Computed values

Within DFT (r2SCAN), an In atom (bonded to 6 O; 2.57 Å from the defect) at interstitial H (charge +1; as a hydroxyl; nearest metals In at 2.6 Å, Ga at 2.8 Å, In at 2.8 Å, Ga at 3.0 Å and Ga at 3.0 Å) in a-InGaO (In:Ga = 1:1) (remark: not checked against measurements; a learned potential made the glass; without the cell's charged background, about 0.2 eV higher per unit of positive charge; with the core hole its sign may differ) is found to have an initial-state In 1s binding-energy shift (relative to its element's mean in the defect-free film) of 0.39 eV and an initial-state In 1s binding-energy shift (relative to the same atom without the defect) of 0.44 eV.
Within RPBE + harmonic transition-state theory on rescaled r²SCAN geometries and vibrations, H hopping between interstitial positions in RuAl in Pm-3m (over-barrier hopping only) (remark: not checked against measurements) is found to have a log10 of the diffusivity in m²/s (100 °C) of -8.7, a log10 of the diffusivity in m²/s (400 °C) of -7.8, a log10 of the diffusivity in m²/s (800 °C) of -7.3, an activation energy of diffusion (Arrhenius slope at 400 °C) of 0.15 eV and a log10 of the diffusion prefactor D0 in m²/s (400 °C) of -6.6.
antipolar orthorhombic Pbca ZrO2 with a germanium cation fraction of 6.25% (+1% biaxial strain relative to the polar phase's (001) plane, lowest-energy orientation for this phase, one Zr30Ge2O64 SQS cell) was studied in DFT (LDA) (remark: not checked against measurements), where its shortest edge of the pseudocubic cell equals 4.923 Å, its middle edge of the pseudocubic cell equals 5.048 Å and its longest edge of the pseudocubic cell equals 5.280 Å.
gaseous nPrSH (name: 1-propanethiol) was studied in PBE0-D3(BJ)//ωB97X-D3(BJ), where its vertical ionization energy equals 9.05 eV and its adiabatic ionization energy equals 8.95 eV.
A Zn atom (bonded to 4 O and 1 H; to 4 O without the defect; 2.20 Å from the defect) at interstitial H (charge -1; as H on metal; nearest metals In at 1.8 Å, In at 1.9 Å, Zn at 2.2 Å, Zn at 2.9 Å and Zn at 3.2 Å) in amorphous In-Ga-Zn oxide (In:Ga:Zn = 1:1:2) was studied in HSE06 on r²SCAN geometries (remark: such values missed their lab check; a learned potential made the glass; usually not the lowest form at this charge; includes a lasting rearrangement of the glass), where its quadrupole coupling C_Q of ⁶⁷Zn equals -18.2 MHz.
Within DFT (r2SCAN), a Zn atom (neighbours O at 1.87, 2.06, 2.20 and 2.20 Å; H at 1.90 Å; nearest metal Ga at 2.85 Å; 1.9 Å from the defect) at an O vacancy holding two H (charge 0; as two H on metals; the missing O was bonded to 2 In and 2 Zn; nearest metals Zn at 2.0 Å, In at 2.1 Å, In at 2.2 Å, Zn at 2.5 Å and Zn at 3.4 Å) in amorphous phase of In-Ga-Zn-O with 2:1:1 cation stoichiometry (remark: such values missed their lab check; a learned potential made the glass) is found to have a quadrupole coupling C_Q of ⁶⁷Zn of -31.7 MHz and a field-gradient asymmetry η of 0.86.
Within harmonic transition-state theory on RPBE//rev-vdW-DF2, decomposition of adsorbed CC(O)CO to adsorbed CCO and adsorbed CO on the Mo(111) surface is found to have a log10 of the forward rate constant in s⁻¹ (200 °C) of 8.4, a log10 of the forward rate constant in s⁻¹ (300 °C) of 9.3, a log10 of the forward rate constant in s⁻¹ (400 °C) of 9.9 and a log10 of the backward rate constant in s⁻¹ (300 °C, per site at unit coverages) of -0.3.
Within ωB97M-V//ωB97X-D3(BJ), the gas-phase dissociative electron attachment e⁻ + Se(OH)(OiPr) → Se(OiPr) + OH⁻ (remark: not checked against measurements) is found to have a thermochemical threshold energy at 0 K of 1.12 eV.
a freestanding corundum-type Al2O3 (α phase, R-3c) nanosheet with (11-20) faces and a thickness of 5 cation layers (orientation given in the axes of a 4.8 × 4.8 × 13.0 Å cell, both faces clean) was studied in r²SCAN+rVV10 (remark: not checked against measurements), where its mean bond length of O bound to 2 cations (at the surface) equals 1.72 Å, its mean Bader charge of O bound to 2 cations (at the surface) equals -1.62 e, its mean bond length of O bound to 3 cations (at the surface) equals 1.84 Å, its mean Bader charge of O bound to 3 cations (at the surface) equals -1.65 e, its mean bond length of O bound to 4 cations (at the surface) equals 1.96 Å and its mean Bader charge of O bound to 4 cations (at the surface) equals -1.68 e.
Within r²SCAN-D4/SMD//B3LYP-D4, the reaction in water in which peracetic acid oxidizes the Si–Si bond of Si(SiH3)2F–SiH3 (a molecular model of silicon) (extra explicit H2O: 3, etchant: 1 mol/L, reaction type: multistep oxidation) (remark: this method missed its lab check; the change with temperature is unreliable) is found to have a log10 of the Eyring rate per bond in s⁻¹ (80 °C, 1 mol/L of etchant) of 5.6.
Within r²SCAN-D4//ωB97X-D3(BJ), the gas-phase ion-pair formation e⁻ + Mo(PhEt)(CO)3 → Mo(CO)3⁻ + PhEt⁺ + e⁻ (PhEt: ethylbenzene) (remark: not checked against measurements) is found to have a thermochemical threshold energy at 0 K of 9.71 eV.
Within DD-RSH-CAM, substitutional Bi on the Zn site in Zn2SnO4 in P4122 (4c site, 4-fold coordinated by oxygen, average site–O distance 1.99 Å) (remark: a further charge may be stable) is found to have a lowest stable charge of 0.00 e.
C2H6(a) → C2H5(a) + H(a) on the Pt(111) facet was studied in r²SCAN+rVV10//rev-vdW-DF2 (remark: the same calculation in rev-vdW-DF2 missed its lab check), where its activation barrier from the adsorbed reactant equals 0.50 eV and its energy of the transition state relative to the gas-phase reactant equals 0.12 eV.
Within a mean-field microkinetic model on optB88-vdW//rev-vdW-DF2 (worse than guessing on published processes), RhAl thermal ALD on Al/Rh-terminated RhAl(110) using RhF6 followed by AlH3(N(CH3)3) (doses: 10 Pa for 2 s then 100 Pa for 10 s, with 5 s purges) (remark: this model missed its lab check; some by-products' volatility is assumed; saturation is unsure, as dense layers rebuild the surface; no growth of RhAl, with solid AlF3 favoured; that may be false, as this functional puts deposition too far uphill; the co-reactant alone keeps depositing its own metal) is found to have a net Al growth per cycle (300 °C) of 0.00 atoms/nm² and a net Rh growth per cycle (300 °C) of 0.00 atoms/nm².
the reaction NbCp(CO)3* → Nb(CO)3* + (Cp)* on Si-terminated NbSi2(10-12) was studied in harmonic transition-state theory on rev-vdW-DF2 (remark: this method missed its lab check on barriers; the saddle has no imaginary mode on a rigid slab; the surface itself rearranges; the barrier may be too low, as DFT didn't follow the whole path; the barrier may be far too high, as the path may not begin at the reactant's lowest pose; DFT didn't follow the whole path), where its log10 of the backward rate constant in s⁻¹ (300 °C, per site at unit coverages) equals 1.0.
the gas-phase dissociation Mo(vinyl)F5⁻ → MoF5 + C2H3⁻ was studied in ωB97M-V//ωB97X-D3(BJ) (remark: not checked against measurements), where its dissociation energy at 0 K equals 4.39 eV.
Within DFT (r2SCAN), an In atom (bonded to 6 O; 3.78 Å from the defect) at an O vacancy holding one H (charge +1; as H on metal; the missing O was bonded to 2 Ga and 1 Zn; nearest metals Ga at 1.7 Å, Ga at 1.9 Å, Zn at 2.3 Å, Ga at 3.6 Å and In at 3.8 Å) in low-density a-InGaZnO4 model with ρ = 4.75 g·cm⁻³ (remark: not checked against measurements; a learned potential made the glass; without the cell's charged background, about 0.2 eV higher per unit of positive charge; with the core hole its sign may differ) is found to have an initial-state In 1s binding-energy shift (relative to its element's mean in the defect-free film) of 0.03 eV and an initial-state In 1s binding-energy shift (relative to the same atom without the defect) of 0.16 eV.
Within PBEsol at r²SCAN's lattice, a defect pair of substitutional Lu on the Hf site and substitutional Si on the Hf site in monoclinic HfO2 in P21/c (charge -1, C1 symmetry, local vibrational mode: the highest of 2, mainly a stretch of O-Si) (remark: its lab check passed, but had no case like this) is found to have a harmonic wavenumber of 936 cm-1.
Within PBEsol + Boltzmann transport with a constant mean free path, 1T-CoTe2 (after r2SCAN structural relaxation) (remark: not checked against measurements; without dispersion, so weakly bound layers or chains may lie too far apart) is found to have a transverse orbital magnetoresistance Δρ/ρ (averaged over three axes, with field times mean free path at 100 T nm) of 0.40 %, a transverse orbital magnetoresistance Δρ/ρ (averaged over three axes, with field times mean free path at 1000 T nm) of 16 %, a longitudinal orbital magnetoresistance Δρ/ρ (averaged over three axes, with field times mean free path at 100 T nm) of 0.30 % and a longitudinal orbital magnetoresistance Δρ/ρ (averaged over three axes, with field times mean free path at 1000 T nm) of 14 %.
Within r²SCAN ΔSCF on r²SCAN+rVV10 geometries, an O atom (bonded to C and Hf, and to Si of the surface) of intact adsorbed Hf(OMe)4 on CH3-terminated amorphous SiO2 (4.1 Si-CH3 nm⁻²) (areal coverage of 0.69 per square nanometer) (remark: its lab check passed, but had no case like this; one small patch, and a learned potential made the glass) is found to have a core-level O 1s binding energy (from the vacuum level of the adsorbate-free surface, calibrated to one measured line) of 537.80 eV, a core-level O 1s binding-energy shift (relative to the substrate's own line) of 0.47 eV, an initial-state part of the O 1s shift (relative to the substrate's own line) of 0.83 eV and a final-state (screening) part of the O 1s shift (relative to the substrate's own line) of -0.36 eV.
Substitutional Na on the Hf site in HfZrO4 in P21 (alloy with ordered site occupancies) was studied in hybrid DFT (HSE06) (remark: this charge state isn't settled), where its distance from the Na atom to its nearest neighbour, O (charge +2) equals 2.14 Å, its displacement of the Na atom from the lattice site (charge +2) equals 0.35 Å, its distance from the Na atom to its nearest neighbour, O (charge 0) equals 2.07 Å, its displacement of the Na atom from the lattice site (charge 0) equals 0.31 Å, its distance from the Na atom to its nearest neighbour, O (charge -1) equals 2.07 Å and its displacement of the Na atom from the lattice site (charge -1) equals 0.24 Å.
Within BEEF-vdW on rescaled rev-vdW-DF2 geometries, F diffusion toward the bulk at the Si-terminated Mo3Si(110) surface (from the most stable adsorbed state of F to its most stable absorbed state at depth ≤ 2.15 Å, at 1.5 atoms/nm²) (remark: not checked against measurements; the saddle leads to a state with a displaced host atom) is found to have an overall barrier (without zero-point energy) of 5.51 eV.
Within r²SCAN-D4/SMD//B3LYP-D4, the aqueous cleavage of the Ga-O bond of Ga(OH)2(H2O)-OZn(OH)(H2O)2 (a cluster model of an oxide of In, Ga, Zn or Sn, such as IGZO or ITO) by H2O2 (keeping its O-O bond) (with 3 extra explicit water molecules and 1 M etchant, route where the new group first attaches to the metal) (remark: this method missed its lab check; includes the metal's uptake of water; the metal may hold too few waters; forms with a further bridge, which can be much lower, were left out) is found to have a Gibbs energy of the reactant complex relative to the separated reactants (25 °C) of -13.9 kJ/mol, a Gibbs energy of the first transition state relative to the separated reactants (Ga-O forms and H transfer, 25 °C) of 11.8 kJ/mol, a Gibbs energy of the intermediate relative to the separated reactants (with the bond whole and a new group other than water on the metal, 25 °C) of -6.9 kJ/mol, a Gibbs energy of the second transition state relative to the separated reactants (Ga-O breaks, 25 °C) of 36.8 kJ/mol and a Gibbs energy of the product complex relative to the separated reactants (25 °C) of -2.8 kJ/mol.
the (10-12) facet of TaSi2, Si-terminated, with adsorbed Si atoms (periodic surface cell of 1.53 square nanometres) was studied in RPBE//rev-vdW-DF2 (remark: not checked against measurements), where its mean formation energy per adsorbate (0.7 per nm², against SiH4(g) and H2(g)) equals -0.15 eV, its mean formation energy per adsorbate (3.9 per nm², against SiH4(g) and H2(g)) equals -0.22 eV, its mean formation energy per adsorbate (5.9 per nm², against SiH4(g) and H2(g)) equals -0.14 eV, its mean formation energy per adsorbate (7.9 per nm², against SiH4(g) and H2(g)) equals -0.09 eV and its mean formation energy per adsorbate (13.8 per nm², against SiH4(g) and H2(g)) equals 0.10 eV.
Mg and Hf co-doped wurtzite GaN (16.7% and 16.7% of cation sites, respectively) (fully relaxed, single Ga32Mg8Hf8N48 SQS) was studied in r²SCAN+rVV10, where its effective coordination number of Ga equals 3.9, its mean bond length of Ga equals 1.955 Å, its effective coordination number of Mg equals 4.0, its mean bond length of Mg equals 2.063 Å, its effective coordination number of Hf equals 4.0 and its mean bond length of Hf equals 2.042 Å.
Within optB88-vdW//rev-vdW-DF2, TaBr5 adspecies on the Al termination of Al3Ta(110) (remark: the same calculation in rev-vdW-DF2 missed its lab check on binding energies) is found to have a harmonic free energy of adsorption at 10 Pa (200 °C) of -0.98 eV, a harmonic free energy of adsorption at 10 Pa (300 °C) of -0.71 eV and a harmonic free energy of adsorption at 10 Pa (400 °C) of -0.44 eV.
Within r²SCAN on r²SCAN+rVV10 geometries, a free-standing (010) slab of polar orthorhombic (Pca21) ZrO2 with 8 cation layers (polarization along c, H2O adsorbed on both sides, 2 per side per 27 Å² surface cell) (remark: not checked against measurements; sensitive to the arrangement of H) is found to have a magnitude of the difference between its faces' vacuum levels of 0.00 eV.
Within PBE0-D3(BJ), the gas-phase reaction W(OMe)5 → W(OMe)4 + OMe is found to have a W-O distance to the leaving ligand in the reactant of 1.936 Å, a total Wiberg-Mayer bond order to the leaving ligand of 0.80, a relaxed force constant of the bond that breaks of 331 N/m, a Bader charge on the leaving ligand in the reactant of -0.59 e and an electronic dissociation energy to unrelaxed fragments of 469 kJ/mol.
TiBr4 on Si(100)-(2×1) with each dimer atom capped by a single Cl (undissociated, 0.85 molecules/nm²) was studied in r²SCAN+rVV10, where its shortest nonbonded distance from adsorbate Ti to surface Cl equals 3.90 Å and its largest change in Br-Ti bond length on adsorption equals 0.007 Å.
Within B3LYP-D4/C-PCM, the first intermediate in the aqueous cleavage of the Ge-O bond of GeCl(OH)2-OGeH3 (a cluster model of GeO2) by acid hydrolysis with H3O⁺ (3 further explicit waters, etchant at 1 mol/L, associative path; at this point: adduct) is found to have a Ge-O distance (bond to the leaving group) of 1.851 Å.
An O atom (bonded to 3 In and 1 Zn at 1.94 to 2.34 Å) in amorphous phase of In-Ga-Zn-O with 3:1:2 cation stoichiometry (undefected host, quenched structure no. 7) was studied in HSE06 on r²SCAN geometries (remark: such values missed their lab check; a learned potential made the glass), where its quadrupole coupling C_Q of ¹⁷O equals -1.88 MHz.
Within CCSD(T)//ωB97X-D3(BJ), the gas-phase dissociation SiF3(NMe2) → SiF3 + NMe2 (remark: not checked against measurements) is found to have a bond dissociation energy at 0 K of 4.60 eV.